Computed values

compound, symmetry, case, theory, remark, result
quartz (O2Si), P3221, "zirconium–carbon defect pair (Zr(Si)–C(Si)), charge +1, spin 1/2, about C1 symmetry, nucleus: O with 1 C at 1.30 Å and 1 Si at 1.69 Å, 2.74 Å from the atom with the most spin", HSE06 hybrid DFT, -, oxygen-17 hyperfine interaction tensor eigenvalue closest to zero -6.88 MHz; intermediate-magnitude principal value of the ¹⁷O hyperfine tensor -7.04 MHz; principal component of A(¹⁷O) with the largest absolute value -13.8 MHz; core spin-polarisation contribution to A_iso(¹⁷O) 1.43 MHz
the gas-phase protolysis Ta(NH2)3Br2 + NH3 → Ta(NH2)4Br + HBr, -, -, ωB97X-D3(BJ), -, new Ta–N bond length in the first product 1.96 Å; Mayer bond order (MBO) of the newly formed Ta–N bond in the first product 1.30; Hirshfeld charge of Ta in the first product 0.71 e; d(H–Br) of the new bond in the second product 1.42 Å; Mayer bond order of the second product's new hydrogen–bromine bond 0.99
interstitial O near the Al2O3/GaN(0001) interface, -, "3.8 Å into the amorphous Al2O3 from interface 1, the Ga face, (0001), of GaN against Al2O3, bonded to 2 Al + 1 Ga at charge 0, bonded to 2 Al + 1 Ga at charge -2", TASK, one site in one model; shallow levels aren't counted; includes a wider rearrangement of the stack; the defect moves or rebonds away from this site, stable charge state at the VBM of GaN 0.00 e; stable charge state at the CBM of GaN -2 e
aqueous cleavage of the Ge-O bond of Ge(GeH3)2(OH)-OGeH3 (a cluster model of germanium's native oxide) by acid hydrolysis with H3O⁺, -, "associative attack at 1 molar etchant, with 3 more water molecules included explicitly", PBE0-D3(BJ)/SMD//B3LYP-D4, this method missed its lab check; the change with temperature is unreliable, "log₁₀(k_TST/s⁻¹) per bond (80 °C, [etchant] = 1 M) 6.2; log₁₀(k_TST/s⁻¹) per bond (160 °C, [etchant] = 1 M) 5.6"
amorphous GaZnO_x (Ga/Zn = 1/2), -, "O vacancy holding one H (charge 0; as H on metal; the missing O was bonded to 1 Ga and 3 Zn; nearest metals Ga at 1.7 Å, Zn at 2.0 Å, Zn at 2.8 Å, Zn at 3.1 Å and Ga at 3.5 Å)", HSE06 hybrid DFT, not checked against measurements; a learned potential made the glass; the structure isn't a minimum in HSE06; it may ionize in a larger cell, excess energy over the mean of the next higher and next lower charge states (positive means never the ground state) 0.78 eV
amorphous indium gallium zinc oxide with an atomic ratio of In:Ga:Zn = 2:1:1, -, "In atom (with a share of the trapped electrons; neighbours O at 2.10, 2.14, 2.23 and 2.36 Å; nearest metal In at 2.86 Å; 3.39 Å from the defect) at interstitial H (charge -1; as a hydroxyl; nearest metals Zn at 2.6 Å, Ga at 2.7 Å, In at 2.7 Å, In at 2.7 Å and Zn at 3.1 Å)", HSE06 ΔSCF on r²SCAN geometries, "not checked against measurements; a learned potential made the glass; it may ionize in a larger cell; metals trap two of the electrons, and in HSE06 such forms are almost never as stable as charge +1; without the cell's charged background, about 0.2 eV higher per unit of positive charge", In 3d core-level shift (CLS) from the mean In binding energy in the pristine film -0.81 eV
m-HfO2, -, "copper–nitrogen defect pair (Cu(i)–N(O)), +1 charge state, spin-1/2, at the O site with 3 Hf neighbors at an average distance of 2.08 Å, near-C1 symmetry", HSE06 hybrid DFT, -, total net spin on copper atoms 0.58 electrons; total net spin on hafnium atoms 0.00 electrons; total net spin on nitrogen atoms 0.14 electrons; total net spin on oxygen atoms 0.28 electrons
bare SrO-terminated tetragonal SrTiO3(001) after adsorption of 2.5 HBr per nm², -, "periodic surface cell, 1.21 nm² in area", HSE06//r²SCAN+rVV10, -, "energy of the highest occupied electronic state in the slab's upper half, with the vacuum level at zero -7.68 eV; E_LUMO − E_vac for the upper half of the slab -4.15 eV"
gaseous WOCl4(NCMe), -, name: (acetonitrile)tetrachlorooxotungsten, ωB97M-V//ωB97X-D3(BJ), not checked against measurements; the ion may have a lower form, adiabatic EA (anion relaxes to weakly associated fragments) 3.59 eV
HCOOH adsorbed on a Ru(0001) slab already carrying 1.3 chd per nm², -, "1.59 nm² cell, chd: 1,3-cyclohexadiene", optB88-vdW//rev-vdW-DF2, the same calculation in rev-vdW-DF2 missed its lab check on clean surfaces; the search may have missed a lower arrangement of the layer, E_ads (negative if bound) -0.83 eV
"Mo(110), with half a layer of O in threefold hollows (2×1)", -, "N atom (bonded to 2 C and Hf; one of 2 alike) of intact adsorbed Hf(NEtMe)4, coverage 0.55 per nm²", PBEsol ΔSCF on r²SCAN+rVV10 geometries, "its lab check passed, but had no case like this; at best metastable, as a reacted form is lower", "N 1s core-level binding energy (CLBE, Fermi-level reference, aligned to one measured peak) 397.49 eV"
hexagonal La2O3, P-3m1, "oxygen–hafnium defect pair (O(i)–Hf(La)), ground-state configuration in each charge state", HSE06 hybrid DFT, not checked against measurements, "(+1/-1) charge transition level above the VBM at -1.5% hydrostatic volume change 1.920 eV; (+1/-1) charge transition level above the VBM at +1.5% hydrostatic volume change 1.879 eV; CTL (+1/-1) referenced to the valence band edge, -2% in-plane biaxial strain on (001) 1.833 eV; CTL (+1/-1) referenced to the valence band edge, +2% in-plane biaxial strain on (001) 1.868 eV; CTL (+1/-1) from the valence band edge at -1% strain, [100] uniaxial loading, most favourable orientation 1.892 eV; CTL (+1/-1) from the valence band edge at +1% strain, [100] uniaxial loading, most favourable orientation 1.907 eV"
amorphous InZnO_x (In/Zn = 1/2), -, "O atom (bonded to 1 In and 3 Zn; 3.95 Å from the defect) at interstitial H (charge -1; as a hydroxyl; nearest metals Zn at 2.7 Å, In at 2.7 Å, Zn at 2.8 Å, Zn at 3.1 Å and Zn at 3.1 Å)", LAK on r²SCAN geometries, "such values missed their lab check; a learned potential made the glass; it may ionize in a larger cell; metals trap two of the electrons, and in HSE06 such forms are almost never as stable as charge +1; includes a lasting rearrangement of the glass", oxygen-17 quadrupolar coupling C_Q -1.87 MHz
wurtzite AlN, P63mc, "Ir on Al's site, charge +2", HSE06 (partly with r²SCAN force constants) + T-matrix, "not checked against measurements; the defect's scattering is probably a little low; a charged defect's resonance can depend on the cell's size; from a small supercell, whose images affect the defect strongly", "lowest resonant phonon-scattering frequency, sharp or broad, from the scattering phase shifts 2.2 THz"
wurtzite GaN, -, "scandium–boron defect pair (Sc(Ga)–B(Ga)), charge 0, Cs symmetry, local vibrational mode: the 4th highest of 6, in a phonon gap", r2SCAN meta-GGA, -, KE(defect B)/KE(mode) 0.22; fraction of the mode's kinetic energy on one N atom 1.64 Å from the defect B atom 0.18; fraction of the mode's kinetic energy on one N atom 1.65 Å from the defect B atom 0.17; fraction of the mode's kinetic energy on one N atom 1.75 Å from the defect B atom 0.13; fraction of the mode's kinetic energy on one N atom 1.61 Å from the defect B atom 0.11; vibration angle of the defect's B atom with respect to the c-axis 87 °
(001)-oriented polar orthorhombic ZrO2 (space group Pca2_1) between short-circuited (110)-oriented molybdenum electrodes, -, "8 cation planes thick, bcc Mo strained to fit the film, abrupt single-domain model, polarization counted from cubic fluorite, with 1/2 O removed for each outermost cation at its top interface, at the top electrode", r²SCAN+rVV10, this method missed its lab check; includes any change in the interface's bonding, change in electron Schottky barrier height on polarization reversal (P away from minus toward the electrode) 0.30 eV; screening length λ_eff 0.026 Å